DFT results

crystal, symmetry, functional, remark, result
MoNi4Cu2Pb, No. 119, DFT (r2SCAN), -, area-weighted mean surface energy from the Wulff construction 0.68 J/m^2; relative area of the most exposed facet family in the Wulff construction 74 %; flatness of the equilibrium crystal shape 5.7; crystal elongation from the Wulff construction 1; Wadell sphericity of the Wulff polyhedron 0.59; formation energy E_f of 5 nm NPs 0.167 eV per atom
Hg14CdTe15, No. 6, r2SCAN+rVV10, -, area-weighted mean surface energy from the Wulff construction 0.18 J/m^2; relative area of the most exposed facet family in the Wulff construction 54 %; flatness of the equilibrium crystal shape 2.16; crystal elongation from the Wulff construction 1.21; formation energy E_f of 5 nm NPs -0.065 eV per atom
CuNiTe, P4/nmm, DFT (r2SCAN), with most of the surface rearranged, area-weighted mean surface energy from the Wulff construction 0.54 J/m^2; flatness of the equilibrium crystal shape 1.27; crystal elongation from the Wulff construction 1; formation energy E_f of 5 nm NPs 0.021 eV per atom
BaScSn, P4/nmm, r2SCAN+rVV10, -, area-weighted mean surface energy from the Wulff construction 0.59 J/m^2; relative area of the most exposed facet family in the Wulff construction 48 %; flatness of the equilibrium crystal shape 2.2; crystal elongation from the Wulff construction 1; Wadell sphericity of the Wulff polyhedron 0.83; formation energy E_f of 5 nm NPs -0.538 eV per atom
BaCu2O4, No. 74, r2SCAN+U, -, area-weighted mean surface energy from the Wulff construction 0.59 J/m^2; relative area of the most exposed facet family in the Wulff construction 81 %; flatness of the equilibrium crystal shape 1.01; Wadell sphericity of the Wulff polyhedron 0.75; formation energy E_f of 5 nm NPs -1.289 eV per atom
GdRu2Si2, No. 139, DFT (r2SCAN), -, area-weighted mean surface energy from the Wulff construction 1.95 J/m^2; relative area of the most exposed facet family in the Wulff construction 42 %; flatness of the equilibrium crystal shape 1.5; crystal elongation from the Wulff construction 1; Wadell sphericity of the Wulff polyhedron 0.93; formation energy E_f of 5 nm NPs -0.679 eV per atom
CsTlTe2, C2/c, r2SCAN+rVV10, -, area-weighted mean surface energy from the Wulff construction 0.27 J/m^2; relative area of the most exposed facet family in the Wulff construction 26 %; flatness of the equilibrium crystal shape 1.28; crystal elongation from the Wulff construction 1.03; Wadell sphericity of the Wulff polyhedron 0.93; formation energy E_f of 5 nm NPs -0.583 eV per atom
Ce6SiO12, No. 148, DFT (PBEsol), -, area-weighted mean surface energy from the Wulff construction 0.61 J/m^2; relative area of the most exposed facet family in the Wulff construction 71 %; flatness of the equilibrium crystal shape 1; formation energy E_f of 5 nm NPs -3.202 eV per atom
V5Al17, No. 139, DFT (r2SCAN), -, area-weighted mean surface energy from the Wulff construction 1.62 J/m^2; flatness of the equilibrium crystal shape 1.3; crystal elongation from the Wulff construction 1; Wadell sphericity of the Wulff polyhedron 0.91; formation energy E_f of 5 nm NPs -0.073 eV per atom
TlBiSn6Te8, No. 225, r2SCAN+rVV10, -, area-weighted mean surface energy from the Wulff construction 0.34 J/m^2; flatness of the equilibrium crystal shape 1; crystal elongation from the Wulff construction 1; Wadell sphericity of the Wulff polyhedron 0.93; formation energy E_f of 5 nm NPs -0.201 eV per atom
LiIr2Ge, Fm-3m, DFT (r2SCAN), -, area-weighted mean surface energy from the Wulff construction 2.02 J/m^2; flatness of the equilibrium crystal shape 1; crystal elongation from the Wulff construction 1; Wadell sphericity of the Wulff polyhedron 0.98; formation energy E_f of 5 nm NPs -0.233 eV per atom
Rb3YTeO6, No. 167, DFT (r2SCAN), -, area-weighted mean surface energy from the Wulff construction 0.46 J/m^2; relative area of the most exposed facet family in the Wulff construction 73 %; flatness of the equilibrium crystal shape 1; crystal elongation from the Wulff construction 3.07; Wadell sphericity of the Wulff polyhedron 0.81; formation energy E_f of 5 nm NPs -1.986 eV per atom
K2Zn21Se22, P-4m2, r2SCAN+rVV10, -, area-weighted mean surface energy from the Wulff construction 0.37 J/m^2; relative area of the most exposed facet family in the Wulff construction 54 %; flatness of the equilibrium crystal shape 2.47; crystal elongation from the Wulff construction 1; Wadell sphericity of the Wulff polyhedron 0.74; formation energy E_f of 5 nm NPs -0.766 eV per atom
Na2BaLa2Ti4O13, I4/mmm, DFT (r2SCAN), -, area-weighted mean surface energy from the Wulff construction 0.78 J/m^2; relative area of the most exposed facet family in the Wulff construction 52 %; flatness of the equilibrium crystal shape 2.14; crystal elongation from the Wulff construction 1; Wadell sphericity of the Wulff polyhedron 0.81; formation energy E_f of 5 nm NPs -3.226 eV per atom
ScHf5O11(OH), No. 14, DFT (r2SCAN), -, area-weighted mean surface energy from the Wulff construction 0.94 J/m^2; relative area of the most exposed facet family in the Wulff construction 58 %; flatness of the equilibrium crystal shape 2.85; crystal elongation from the Wulff construction 1.1; Wadell sphericity of the Wulff polyhedron 0.75; formation energy E_f of 5 nm NPs -3.477 eV per atom
Sc2TiO5, Cmcm, DFT (r2SCAN), -, area-weighted mean surface energy from the Wulff construction 0.98 J/m^2; relative area of the most exposed facet family in the Wulff construction 46 %; flatness of the equilibrium crystal shape 1.19; crystal elongation from the Wulff construction 1.05; Wadell sphericity of the Wulff polyhedron 0.87; formation energy E_f of 5 nm NPs -3.551 eV per atom
Co2FeTl, No. 63, DFT (r2SCAN), -, area-weighted mean surface energy from the Wulff construction 1.09 J/m^2; flatness of the equilibrium crystal shape 1.04; crystal elongation from the Wulff construction 1.44; Wadell sphericity of the Wulff polyhedron 0.92; formation energy E_f of 5 nm NPs 0.436 eV per atom
CsAgHg2Si2Te6, No. 2, r2SCAN+rVV10, with most of the surface rearranged, area-weighted mean surface energy from the Wulff construction 0.25 J/m^2; relative area of the most exposed facet family in the Wulff construction 25 %; flatness of the equilibrium crystal shape 1.73; crystal elongation from the Wulff construction 1.16; Wadell sphericity of the Wulff polyhedron 0.86; formation energy E_f of 5 nm NPs -0.237 eV per atom
Hf6BiN2, No. 20, DFT (r2SCAN), -, area-weighted mean surface energy from the Wulff construction 1.38 J/m^2; relative area of the most exposed facet family in the Wulff construction 51 %; flatness of the equilibrium crystal shape 2.07; crystal elongation from the Wulff construction 1.06; Wadell sphericity of the Wulff polyhedron 0.83; formation energy E_f of 5 nm NPs -0.754 eV per atom
BiScTiO6, I4, DFT (r2SCAN), -, area-weighted mean surface energy from the Wulff construction 0.58 J/m^2; relative area of the most exposed facet family in the Wulff construction 70 %; flatness of the equilibrium crystal shape 1
CsCuTiSeS2, C2221, r2SCAN+rVV10, -, area-weighted mean surface energy from the Wulff construction 0.28 J/m^2; relative area of the most exposed facet family in the Wulff construction 57 %; flatness of the equilibrium crystal shape 1.24; crystal elongation from the Wulff construction 2.63; Wadell sphericity of the Wulff polyhedron 0.76; formation energy E_f of 5 nm NPs -1.195 eV per atom
CaEr3Ir7Si7, No. 129, DFT (r2SCAN), -, area-weighted mean surface energy from the Wulff construction 1.01 J/m^2; relative area of the most exposed facet family in the Wulff construction 68 %; flatness of the equilibrium crystal shape 3.97; crystal elongation from the Wulff construction 1; Wadell sphericity of the Wulff polyhedron 0.67; formation energy E_f of 5 nm NPs -0.938 eV per atom
CsSrRu3RhAs4, No. 25, DFT (r2SCAN), -, area-weighted mean surface energy from the Wulff construction 0.67 J/m^2; relative area of the most exposed facet family in the Wulff construction 58 %; flatness of the equilibrium crystal shape 3.28; crystal elongation from the Wulff construction 1; Wadell sphericity of the Wulff polyhedron 0.75; formation energy E_f of 5 nm NPs -0.550 eV per atom
ZrS2, C2/m, r2SCAN+rVV10, with most of the surface rearranged, area-weighted mean surface energy from the Wulff construction 0.37 J/m^2; relative area of the most exposed facet family in the Wulff construction 63 %; flatness of the equilibrium crystal shape 3.15; crystal elongation from the Wulff construction 1.12; Wadell sphericity of the Wulff polyhedron 0.69; formation energy E_f of 5 nm NPs -1.669 eV per atom
SrAg2O4, No. 131, DFT (r2SCAN), -, area-weighted mean surface energy from the Wulff construction 0.71 J/m^2; relative area of the most exposed facet family in the Wulff construction 39 %; flatness of the equilibrium crystal shape 1; crystal elongation from the Wulff construction 1.53; Wadell sphericity of the Wulff polyhedron 0.90; formation energy E_f of 5 nm NPs -0.881 eV per atom
CaTi2O5, No. 63, DFT (r2SCAN), -, area-weighted mean surface energy from the Wulff construction 0.84 J/m^2; relative area of the most exposed facet family in the Wulff construction 31 %; flatness of the equilibrium crystal shape 1.03; crystal elongation from the Wulff construction 1.02; Wadell sphericity of the Wulff polyhedron 0.92; formation energy E_f of 5 nm NPs -3.249 eV per atom
Ca2Sn3GeP4, R-3m, DFT (r2SCAN), -, area-weighted mean surface energy from the Wulff construction 0.27 J/m^2; relative area of the most exposed facet family in the Wulff construction 54 %; flatness of the equilibrium crystal shape 2.33; crystal elongation from the Wulff construction 1; Wadell sphericity of the Wulff polyhedron 0.76; formation energy E_f of 5 nm NPs -0.495 eV per atom
Zr2O, No. 164, DFT (r2SCAN), -, area-weighted mean surface energy from the Wulff construction 1.63 J/m^2; relative area of the most exposed facet family in the Wulff construction 38 %; flatness of the equilibrium crystal shape 1.29; crystal elongation from the Wulff construction 1; Wadell sphericity of the Wulff polyhedron 0.91; formation energy E_f of 5 nm NPs -1.697 eV per atom
Sr5Ta6O20, No. 4, r2SCAN+rVV10, -, area-weighted mean surface energy from the Wulff construction 1.10 J/m^2; relative area of the most exposed facet family in the Wulff construction 49 %; flatness of the equilibrium crystal shape 1.84
ordered K0.5Li0.5YGeS3, No. 2, r2SCAN+rVV10, -, area-weighted mean surface energy from the Wulff construction 0.42 J/m^2; relative area of the most exposed facet family in the Wulff construction 33 %; flatness of the equilibrium crystal shape 1.82; crystal elongation from the Wulff construction 1.05; Wadell sphericity of the Wulff polyhedron 0.86; formation energy E_f of 5 nm NPs -1.388 eV per atom
CsCuUTeS2, No. 63, r2SCAN+rVV10, -, area-weighted mean surface energy from the Wulff construction 0.42 J/m^2; relative area of the most exposed facet family in the Wulff construction 34 %; flatness of the equilibrium crystal shape 1.69; crystal elongation from the Wulff construction 1.02; Wadell sphericity of the Wulff polyhedron 0.88; formation energy E_f of 5 nm NPs -1.187 eV per atom
CaGe3, No. 166, r2SCAN+rVV10, -, area-weighted mean surface energy from the Wulff construction 0.93 J/m^2; relative area of the most exposed facet family in the Wulff construction 27 %; flatness of the equilibrium crystal shape 1.15; crystal elongation from the Wulff construction 1; Wadell sphericity of the Wulff polyhedron 0.94; formation energy E_f of 5 nm NPs -0.226 eV per atom